DFT results

Crystal; Space group; System; Method; Remark; Result
LaCoC2; Cc, #9; -; MACE-MPA-0 (machine-learned potential); -; volume 13.6 Å³ per atom
Ca3Ir4Si4; I-42m, #121; Co_Ir defect, 1 in 12; optB88-vdW; -; density of states within about 0.4 eV of the Fermi level 0.400 states/eV per atom
Ni3Sn2Sb2 (010) surface; Cm, #8; 4.0 Å film; DFT-r2SCAN; -; "mean distance to the nearest neighbour 2.513 Å; distance between the film's outermost nuclei 2.939 Å; shortest distance between two atoms 2.500 Å"
CaPtP; P-6m2; (11-20) surface, 10.0 Å film; HISS; doubtful; work function 4.28 eV
Ti2AlN; P63/mmc; (10-10) surface, 12.8 Å film; DFT-r2SCAN; -; density of states within about 0.2 eV of the Fermi level 0.664 states/eV per atom
ScGa3Al3N7; Cm, #8; Ge_Al defect (site 2 of 3), 1 in 9; DFT (LDA); doubtful: it includes the strain energy of another functional's geometry; substitution energy 3.92 eV
In2GaP2Sb (100) surface; I-4m2, #119; 6.3 Å film; DFT-HSE06; -; electron affinity 4.52 eV
SnSe; P2_1/m, #11; atomically thin sheet, 1 layer; DFT-PBEsol; doubtful: it includes the strain energy of another functional's geometry; energy of formation -0.35 eV per atom
La2Ni4AuSb3; P-4m2; Ag substituting for Au, 1 in 4; DFT-r2SCAN; -; substitution energy 0.48 eV
cubic RbNiF3; -; neutral Rb_i defect, 30-atom cell; DFT-PBEsol; -; "calculated widest gap near the Fermi level 1.091 eV; calculated gap between filled and empty levels 0.000 eV"
HfPt4Ni3; C2/m, #12; Fe_Ni defect (next to 4 Ni and 8 Pt), 1 in 12; DFT-r2SCAN; -; "lattice constant a 5.521 Å; lattice constant b 5.524 Å; lattice constant c 7.950 Å; mean distance from the doped site to its 12 nearest neighbours 2.689 Å; change in volume per atom 0.399 %"
Nb3Ag2; I4/mmm; -; PET-MAD-S 1.6 (machine-learned potential); without LO-TO splitting; top optical phonon 213 cm⁻¹